Simulation summary

1. 5-atom palladium cluster adsorbed on the α-cristobalite SiO2(101) surface bearing 2.4 trimethylsiloxy and 2.4 OH groups per nm², lowest form found, unreacted with the surface: GGA-PBEsol (remark: the same calculation in r2SCAN+rVV10 missed its lab check; may include a change of the surface itself; an atom lies within the surface; rests on an intact structure that is metastable against reacting with the surface; the program warned about an electronic state; a cluster reacted with the surface in this method; the flat form isn't level) Eb = [n E_adatom/slab − E_cluster/slab − (n − 1) E_slab]/n 0.48 eV, energy required to detach a single atom from the cluster onto the bare surface as an isolated adatom 0.85 eV, energy to split into supported clusters of 3 and 2 atoms 1.63 eV
2. supported 4-atom Bi cluster on hydroxylated m-HfO2(-111) bearing 2.3 terminal and 2.3 bridging OH groups per square nanometre, lowest form found, unreacted with the surface: HSE06+D3(BJ)//r²SCAN+rVV10 (remark: the same calculation in r2SCAN+rVV10 missed its lab check) Eb = [n E_adatom/slab − E_cluster/slab − (n − 1) E_slab]/n 1.51 eV, average binding energy per atom of the supported cluster, free-atom reference (positive = bound) 2.40 eV, energy to split into supported clusters of 2 and 2 atoms 2.00 eV